Simulation summary

non-crystalline SiO2 with 4.1 surface OH groups per square nanometer, reaction [C4H12NSi]* + Mo(C6H6)2 → [C4H12NSi]Mo(C6H6)* + C6H6 at a full inhibitor layer of bis(dimethylamino)dimethylsilane (bound by SiMe2(NMe2)2 + H* → SiC4H12N* + C2H7N; 2.1 per nm²), less one molecule per cell,, 1.45 nm² cell by rev-vdW-DF2//r²SCAN+rVV10 (remark: not checked against measurements; from a constrained structure, not a true saddle; one patch of a glass that a learned potential made; the reference layer relaxed to a lower form; the slab has a lower form) -> activation barrier relative to the adsorbed state 2.64 eV
2×1 reconstruction of the clean Si(001) surface, reaction Si3H8(g) → Si3H7* + H* (dissociative adsorption) at the two atoms of one dimer (bare Si and bare Si), 2.36 nm² cell by r²SCAN+rVV10 (remark: this method missed its lab check on barriers; a lower path may exist) -> Ea from the adsorbed state 0.17 eV, transition state energy with respect to the isolated reactants -0.60 eV, barrier for the reverse reaction 2.08 eV, max(Ej − Ei) over all states i and later states j of the reaction path 0.17 eV